vdW-DF-cx run on (101)-oriented RuIr5Ga4 surface (space group P4/mmm), 11.2 Å film (remark: doubtful: it includes the strain energy of another functional's geometry) finished: specific surface energy = 2.57 J/m2
PET-OMat-S (machine-learned potential) run on Y3Sc2Al3O12 (space group Ia-3d), neutral Sc-on-Y antisite, 80-atom cell, from the pure elements finished: E_f = 1.05 eV
r²SCAN run on Ag2TlAsS4 (space group I222), (001) surface, 12.1 Å film finished: specific surface energy = 0.19 J/m2
r²SCAN+SOC run on (110)-oriented ScAuZnIn surface (space group F-43m), 7.0 Å film (remark: doubtful: it includes the strain energy of another functional's geometry) finished: specific surface energy = 0.98 J/m2
B3LYP run on Cu4In4SeS7 (space group Imm2) (remark: doubtful: it includes the strain energy of another functional's geometry) finished: E_mix (ref. CuInS2 and CuInSe2, both P-4m2) = 3.968 meV atom⁻¹
LDA run on (100)-oriented RuRh2Pt surface (space group I4/mmm), 9.5 Å film finished: density of states within about 0.2 eV of the Fermi energy = 1.379 states/eV per atom
GGA-PBEsol run on Ta7V6 (space group R-3m) finished: bulk modulus K = 210 GPa
r²SCAN run on niobium gallium carbide MAX phase, Zn substituting for Ga, 1 in 8 finished: length of lattice vector a = 3.138 Å, c lattice constant = 13.57 Å, average of the 12 shortest interatomic distances from the doping site = 2.987 Å, relative change in volume per atom = 0.059 %
MS0 run on MgPb3Sn2S6 (space group P3m1), Se substituting for S (site 6 of 6), 1 in 18 (remark: doubtful: it includes the strain energy of another functional's geometry) finished: substitution energy = 0.01 eV
r²SCAN run on (010)-oriented BaRh2In5 surface (space group Immm), 19.5 Å film finished: density of states within about 0.2 eV of the Fermi energy = 0.509 states/eV per atom
BEEF-vdW run on B4PAs2Sb (space group R3m), Ge substituting for B (next to 4 As), 1 in 16 finished: substitution energy = 2.19 eV
r²SCAN+D3(BJ) run on IrPt2S6 (space group C2/m) finished: volume = 19.1 Å³/atom
PET-OMAD-S (machine-learned potential) run on Ga5P2As2Sb (space group Cm) finished: formation energy per atom = -0.29 eV/atom
r²SCAN run on ordered Cd0.5Hg0.5S (space group R3m), Zn substituting for Hg, 1 in 7 finished: length of lattice vector a = 4.154 Å, c lattice constant = 20.30 Å, average of the 4 shortest interatomic distances from the doping site = 2.354 Å, relative change in volume per atom = -2.088 %
rVV10 run on Hg2TeBr3 (space group P2_1/c), neutral Hg vacancy defect (4-fold site), 24-atom cell, from the pure elements finished: E_f = 1.49 eV
rev-vdW-DF2 run on LuSb5TeO12 (space group P1) finished: formation energy per atom = -1.68 eV/atom